[PET-OMat-S (machine-learned potential)] Ag1 Ca1 Pd1 in Imma, #74: compression modulus = 74 GPa
[HSE06] Al4 Cu1 Ni2 Pt1 in P4mm, #99, (110) facet, 6.2 Å film: workfunction = 4.87 eV
[HSE06] Ca1 Ga4 in I4/mmm, #139, lanthanum-on-calcium substitution, 1 in 9: D(E) averaged from about 0.4 eV below to about 0.4 eV above E_F = 0.201 states/eV per atom
[r²SCAN+rVV10] Co1 Ir1 La1 O6 in P312, #149, (11-20) facet, 7.6 Å film (remark: doubtful: the run may have ended in a false, metastable or unconverged electronic or spin state): net spin moment = 0.33 μB/atom
[OFR2] Pt3Pd3Ge2Si in P3, neutral Ge vacancy (3-fold site), 27-atom cell, from the pure elements (remark: doubtful: it includes the strain energy of another functional's geometry): defect formation energy = 2.53 eV
[HSE06] Ir1 Rh3 in Pmmm, #47, (110) facet, 4.4 Å film (remark: doubtful): D(E) averaged from about 0.2 eV below to about 0.2 eV above E_F = 0.961 states/eV per atom
[Stillinger-Weber (force field)] Cd4 S3 Se2 Zn1 in C2, #5: V/N = 24.9 Å3/atom
[HSE06] Cd1 Pb2 Se1 Te2 in P-3m1, #164, neutral vacancy on the tellurium sublattice, 24-atom cell: average nearest-neighbor outward relaxation at the defect site = -0.027 angstrom, max. displacement of host atoms = 0.449 angstrom
[PBEsol] Ga1 O5 Sr1 Ta1 in C2/c, #15: average electron effective mass = 0.66 m_e
[PBEsol] Ga1 Sc2 Sn3 in I41/amd, #141: V/N = 21.4 Å3/atom
[PBEsol] Au1 Ca5 Pd4 in P4/mmm, #123 (remark: doubtful): D(E) averaged from about 0.2 eV below to about 0.2 eV above E_F = 0.336 states/eV per atom
[PBEsol] Ag2 Hg1 S3 Se1 Si1 in Cm, #8, (010) facet, 3.9 Å film: EA = 4.95 eV
[PBEsol] C1 N3 Ta4 in P-6m2, #187, (11-20) facet, 5.9 Å film: workfunction = 4.43 eV
[r2SCAN] Al1 Ni1 Yb1 in P-62m, #189, (10-10) facet, 22.8 Å film (remark: doubtful): surface energy σ = 1.39 J m-2
[optPBE-vdW] As3 Fe2 Ti4, (010)-oriented slab, about 11 Å thick ({10-10} on the underlying hexagonal axes), with Hf for the outermost Ti: D(E) averaged from about 0.2 eV below to about 0.2 eV above E_F = 0.885 states/eV per atom, spin polarization around the Fermi energy = -19.92 %, largest local spin magnetic moment μ_spin = 2.026 μ_B
[OFR2] Al6 Co1 Ni3 Ru2 in P3m1, #156, neutral vacancy on the cobalt sublattice, 48-atom cell, from the pure elements (remark: doubtful: it includes the strain energy of another functional's geometry): defect formation energy = 1.22 eV
[HSE06] Cd2 Hg3 S2 Te6 Zn3 in C2, #5: computed VBM–CBM gap = 1.02 eV
[MACE-MPA-0 (machine-learned potential)] Hg1 Mg1 Se2 Te2 Zn2 in Pm, #6: formation enthalpy = -0.58 eV/atom
[PBEsol] MgMnCo3O8 in C2: computed largest energy gap near the Fermi level = 0.543 eV, computed HOMO-LUMO gap = 0.000 eV
[r2SCAN] As1 La1 Sb1 Y1 in R3m, #160, (11-20) facet, 8.6 Å film: surface energy σ = 1.11 J m-2
[PET-OMat-S (machine-learned potential)] Fe2 La1 Si1 in R3m, #160, (11-20) facet, 7.8 Å film: surface energy σ = 1.52 J m-2
[OFR2] B2 C1 Ni2 Yb1 in I4/mmm, #139, germanium-on-carbon substitution, 1 in 5 (remark: doubtful: it includes the strain energy of another functional's geometry): energy of substitution = 2.41 eV
[PBEsol] Au1 Cu1 F6 in P21/c, #14, (010) facet, 11.0 Å film: average nearest-neighbor distance = 1.889 angstrom, z_max − z_min of the slab's atomic positions = 10.85 angstrom, minimum nearest-neighbour distance = 1.730 angstrom
[r²SCAN+rVV10] Ge1 Pd1 S2 Se1 in C2/m, #12, phosphorus-on-sulfur substitution (2-fold site), 1 in 12: unit-cell parameter a = 14.24 angstrom, cell length b = 3.516 angstrom, lattice constant c = 9.323 angstrom, doped-site bond distance d_avg, averaged over the 2 nearest neighbours = 2.318 angstrom, change in average atomic volume = -0.256 %
[PBEsol] UCdO4 in Cmmm, neutral U-on-Cd antisite, 24-atom cell, from the pure elements: defect formation energy = -4.72 eV
[PET-OMAD-S (machine-learned potential)] Au9 Mg2 Zn1 in P4/mmm, #123, gallium-on-gold substitution (site 1 of 4), 1 in 18: energy of substitution = -0.02 eV
[PBEsol+DMFT] Al3 Ru4 W1 in I4/mmm, #139, (100) facet, 4.2 Å film: maximum dynamically screened moment of a d shell in the paramagnetic state = 0.260 μ_B, largest equal-time local magnetic moment of any d shell = 1.503 μ_B, quasiparticle mass renormalization = 1.233
[r²SCAN+rVV10] Bi2 O4 Sr1 in C2/m, #12, selenium-on-oxygen substitution (site 2 of 4), 1 in 16: average distance from the impurity site to its closest neighbour = 2.584 angstrom, change in average atomic volume = 10.51 %
[HSE12] Rb2ReI6 in Fm-3m, (111) surface, 19.4 Å film (remark: not the ground state): net spin moment = 0.33 μB/atom
[B1WC] Cu1 Mg1 O7 P2 in C2/c, #15: computed VBM–CBM gap = 2.72 eV
[PBEsol] RbGeF2Cl in P21/m: formation enthalpy = -2.10 eV/atom
[vdW-DF3-opt1] S1 Se3 Sr4 in P2/c, #13, (110) facet, 11.0 Å film (remark: doubtful: it includes the strain energy of another functional's geometry): surface energy σ = 0.73 J m-2